Computed values

According to rev-vdW-DF2, bromine transfer from adsorbed SiBr3CH3 to the Si-terminated TiSi(210) surface (b < c < a setting) to form adsorbed SiBr2CH3 has a dTS(Si-Br), breaking bond of 2.32 Å, an imaginary frequency of the transition state (magnitude, rigid slab) of 35 cm^-1, a net Bader charge of the adsorbate at the transition state of -0.15 e and an E_ZPE(TS) − E_ZPE(IS) of -0.01 eV.
At the rev-vdW-DF2 level, SiHBr2* dissociation to SiHBr* and Br* on C54-phase TiSi2(131) with mixed Si/Ti termination (indexed with a < b < c) shows a dTS(Si-Br), breaking bond of 2.96 Å, an imaginary frequency of the transition state (magnitude, rigid slab) of 76 cm^-1, a net Bader charge of the adsorbate at the transition state of -0.89 e and an E_ZPE(TS) − E_ZPE(IS) of -0.02 eV.
According to rev-vdW-DF2, cleavage of bromine from surface-bound SiH3Br, with SiH3 and Br both staying adsorbed, on TaSi2(10-12) terminated by silicon (remark: it probably has a faster way to split) has a dTS(Si-Br), breaking bond of 2.47 Å, an imaginary frequency of the transition state (magnitude, rigid slab) of 128 cm^-1, a net Bader charge of the adsorbate at the transition state of -0.19 e and an E_ZPE(TS) − E_ZPE(IS) of -0.03 eV.
According to rev-vdW-DF2, cleavage of bromine from surface-bound SiBr3Cl, with SiBr2Cl and Br both staying adsorbed, on NbSi2(10-12) terminated by silicon has a dTS(Si-Br), breaking bond of 2.37 Å, an imaginary frequency of the transition state (magnitude, rigid slab) of 78 cm^-1, a net Bader charge of the adsorbate at the transition state of -0.23 e and an E_ZPE(TS) − E_ZPE(IS) of -0.02 eV.
According to rev-vdW-DF2, cleavage of bromine from surface-bound SiBrCl3, with SiCl3 and Br both staying adsorbed, on Mo5Si3(110) terminated by silicon (remark: DFT didn't follow the whole path) has a dTS(Si-Br), breaking bond of 2.67 Å, an imaginary frequency of the transition state (magnitude, rigid slab) of 52 cm^-1, a net Bader charge of the adsorbate at the transition state of -0.37 e and an E_ZPE(TS) − E_ZPE(IS) of -0.03 eV.
At the rev-vdW-DF2 level, cleavage of bromine from surface-bound SiH2Br2, with SiH2Br and Br both staying adsorbed, on Mo3Si(110) terminated by silicon (remark: it probably has a faster way to split) shows a dTS(Si-Br), breaking bond of 2.90 Å, an imaginary frequency of the transition state (magnitude, rigid slab) of 52 cm^-1, a net Bader charge of the adsorbate at the transition state of -0.76 e and an E_ZPE(TS) − E_ZPE(IS) of -0.02 eV.
At the rev-vdW-DF2 level, the reaction SiBrCl* → SiCl* + Br* on Si-terminated hexagonal MoSi2(10-11) (remark: the surface itself rearranges) shows a dTS(Si-Br), breaking bond of 3.02 Å, an imaginary frequency of the transition state (magnitude, rigid slab) of 64 cm^-1, a net Bader charge of the adsorbate at the transition state of -0.49 e and an E_ZPE(TS) − E_ZPE(IS) of -0.01 eV.
According to rev-vdW-DF2, the reaction SiBr2Cl2* → SiBrCl2* + Br* on Si-terminated tetragonal WSi2(112) has a dTS(Si-Br), breaking bond of 2.29 Å, an imaginary frequency of the transition state (magnitude, rigid slab) of 73 cm^-1, a net Bader charge of the adsorbate at the transition state of -0.28 e and an E_ZPE(TS) − E_ZPE(IS) of -0.02 eV.